DFT results

When Hf2TiNb3O9N3 (P21) is calculated with hybrid DFT (HSE06), the ε(0) is 23.

When LiAl(CN2)2 (I-42d) is calculated with B3LYP, the ε(0) is 5.

When LiVO3 (P21/c) is calculated with DFT (r2SCAN), the ε(0) is 10. In experiments on LiVO3 (C2/c), the static permittivity is 20 (single crystal, along c).

When Rb₄NaLu₃Ta₂O₁₂ (P2₁, No. 4) is calculated with r2SCANh, the ε(0) is 12.

We ran PBE0 on LuHgF₅ (C2/c, No. 15) and found that its ε(0) is 13.

We ran r2SCAN+rVV10 on alpha-GeTe (R3m) and found that its ε(0) is 83.

When Cu₂Ti₃Nb₂O₁₂ (C2, No. 5) is calculated with hybrid DFT (HSE06), the ε(0) is 21.

When Tl₂Hg₄GaCl₉ (P1̄, No. 2) is calculated with HSEsol, the ε(0) is 11.